amorphous GaZnO_x (Ga/Zn = 1/5), Zn atom (bonded to 4 O; 3.38 Å from the defect) at an O vacancy (charge +2; the missing O was bonded to 2 Ga and 1 Zn; nearest metals Ga at 2.1 Å, Zn at 2.6 Å, Zn at 3.0 Å, Ga at 3.3 Å and Zn at 3.4 Å) by HSE06 on r2SCAN geometries (remark: such values missed their lab check; a learned potential made the glass) => quadrupole coupling C_Q of ⁶⁷Zn 23.5 MHz
amorphous Ga-Zn oxide (Ga:Zn = 1:1), Zn atom (bonded to 4 O; 2.92 Å from the defect) at an O vacancy with one H 4.0 Å away (charge -1; as H on metal; the missing O was bonded to 2 Ga and 2 Zn; the metals nearest to the vacant site are Ga at 1.3 Å, Zn at 1.8 Å, Zn at 2.1 Å, Zn at 3.2 Å and Zn at 3.4 Å) by HSE06 on r2SCAN geometries (remark: such values missed their lab check; a learned potential made the glass; metals trap two of the electrons) => quadrupole coupling C_Q of ⁶⁷Zn -30.7 MHz
amorphous InZnO_x (In/Zn = 1/2), Zn atom (bonded to 5 O at 1.90 to 2.44 Å), quenched sample no. 7, free of defects by LAK on r2SCAN geometries (remark: such values missed their lab check; a learned potential made the glass) => quadrupole coupling C_Q of ⁶⁷Zn -14.7 MHz
a-InGaZnO (In:Ga:Zn = 5:1:6), Zn atom (bonded to 5 O at 1.95 to 2.38 Å), quenched sample no. 7, free of defects by LAK on r2SCAN geometries (remark: such values missed their lab check; a learned potential made the glass) => quadrupole coupling C_Q of ⁶⁷Zn -15.1 MHz
amorphous In-Ga-Zn oxide (In:Ga:Zn = 1:1:2), Zn atom (bonded to 4 O; 3.77 Å from the defect) at an O vacancy (charge +2; the missing O was bonded to 2 In, 1 Ga and 1 Zn; nearest metals In at 2.3 Å, Zn at 2.5 Å, Ga at 2.8 Å, In at 2.8 Å and Ga at 3.0 Å) by LAK on r2SCAN geometries (remark: such values missed their lab check; a learned potential made the glass) => quadrupole coupling C_Q of ⁶⁷Zn -26.6 MHz
amorphous In-Ga-Zn oxide (In:Ga:Zn = 1:3:6), Zn atom (bonded to 4 O; 3.42 Å from the defect) at an O vacancy with one H 4.0 Å away (charge -1; as H on metal; the missing O was bonded to 2 Ga and 2 Zn; the metals nearest to the vacant site are Ga at 1.3 Å, Zn at 1.8 Å, Zn at 2.0 Å, Zn at 3.1 Å and Ga at 3.6 Å) by LAK on r2SCAN geometries (remark: such values missed their lab check; a learned potential made the glass; metals trap two of the electrons, and in HSE06 such forms are almost never as stable as charge +1; includes a lasting rearrangement of the glass) => quadrupole coupling C_Q of ⁶⁷Zn 26.3 MHz
a-InGaZnO (In:Ga:Zn = 2:1:3), Zn atom (bonded to 4 O; to 5 O without the defect; 2.34 Å from the defect) at an O vacancy holding one H (charge +1; as H on metal; the missing O was bonded to 3 In and 1 Zn; nearest metals In at 2.0 Å, Zn at 2.3 Å, In at 2.4 Å, In at 2.5 Å and Zn at 2.8 Å) by LAK on r2SCAN geometries (remark: such values missed their lab check; a learned potential made the glass) => quadrupole coupling C_Q of ⁶⁷Zn -20.6 MHz
amorphous In-Zn oxide (In:Zn = 1:3), Zn atom (neighbours O at 1.92, 1.95 and 2.03 Å; H at 1.75 Å; nearest metal Zn at 2.96 Å; 1.75 Å from the defect) at an O vacancy holding one H (charge +1; as H on metal; the missing O was bonded to 4 Zn; nearest metals Zn at 1.9 Å, Zn at 2.0 Å, Zn at 2.1 Å, Zn at 2.7 Å and Zn at 3.4 Å) by LAK on r2SCAN geometries (remark: such values missed their lab check; a learned potential made the glass) => quadrupole coupling C_Q of ⁶⁷Zn -20.2 MHz, field-gradient asymmetry η 0.25
amorphous GaZnO_x (Ga/Zn = 1/2), Zn atom (bonded to 4 O; 3.47 Å from the defect) at an O vacancy holding one H (charge -1; as H on metal; the missing O was bonded to 1 Ga and 3 Zn; nearest metals Ga at 1.8 Å, Zn at 2.1 Å, Zn at 2.2 Å, Zn at 2.8 Å and Zn at 3.2 Å) by LAK on r2SCAN geometries (remark: such values missed their lab check; a learned potential made the glass; metals trap two of the electrons, and in HSE06 such forms are almost never as stable as charge +1) => quadrupole coupling C_Q of ⁶⁷Zn 34.3 MHz
amorphous InZnO_x (In/Zn = 1/5), Zn atom (bonded to 4 O at 1.91 to 2.10 Å), quenched sample no. 6, free of defects by LAK on r2SCAN geometries (remark: such values missed their lab check; a learned potential made the glass) => quadrupole coupling C_Q of ⁶⁷Zn 24.3 MHz
amorphous InZnO_x (In/Zn = 1/1), Zn atom (neighbours O at 1.91, 1.96 and 2.07 Å; H at 1.60 Å; nearest metal Zn at 2.82 Å; 1.6 Å from the defect) at an O vacancy with one H 2.3 Å away (charge -1; as H on metal; the missing O was bonded to 1 In and 3 Zn; the metals nearest to the vacant site are In at 1.5 Å, Zn at 1.7 Å, Zn at 1.9 Å, Zn at 2.4 Å and Zn at 3.4 Å) by r2SCAN (remark: such values missed their lab check; a learned potential made the glass; it may ionize in a larger cell; metals trap two of the electrons, and in HSE06 such forms are almost never as stable as charge +1; the sign means little, as η is near 1) => quadrupole coupling C_Q of ⁶⁷Zn 22.9 MHz, field-gradient asymmetry η 0.91
amorphous GaZnO_x (Ga/Zn = 2/1), Zn atom (bonded to 4 O; 3.93 Å from the defect) at an O vacancy holding two H (charge +2; as one H on metal and a hydroxyl; the missing O was bonded to 2 Ga and 2 Zn; nearest metals Ga at 1.7 Å, Ga at 2.3 Å, Zn at 2.4 Å, Zn at 2.5 Å and Ga at 3.5 Å) by r2SCAN (remark: such values missed their lab check; a learned potential made the glass) => quadrupole coupling C_Q of ⁶⁷Zn 20.5 MHz, field-gradient asymmetry η 0.61